Simulation summary

## zinc carbodiimide [I-42d, no. 122]
r2SCAN results
calculated direct gap Eg^dir: 4.25 eV

## ErOs3B2 [P6/mmm, no. 191], H interstitial
r2SCAN results
remark: 4f moments left out
single-atom hydrogen binding energy in the host: -0.02 eV
ΔV_rel(H_i): 2.7 Å³
change in total magnetic moment of the cell on adding one H atom: 0.00 μB

## YPtIn [P-62m]
r2SCAN results
average volume per atom: 21.7 Å³ per atom

## NaMgPtSn [F-43m, no. 216]
r2SCAN results
magnetic moment per atom: 0.00 μ_B/atom

## La3ThN4 [R-3m]
PBE results
ρ: 7.96 g cm⁻³
energy above the lowest-energy combination of other phases: -4 meV/atom
energy of cohesion: 6.41 eV/atom
N(EF): 0.21 per eV per atom

## Li2Hf5(CN2)2N6 [P-3m1, no. 164]
r2SCAN results
average volume per atom: 11.6 Å³ per atom

## CaLa2PtGe2 [C2/m, no. 12]
r2SCAN results
formation enthalpy: -0.97 eV/atom

## NaCl-type ZrSe, (311) surface plane
r2SCAN results
surface formation energy: 0.10 J/m²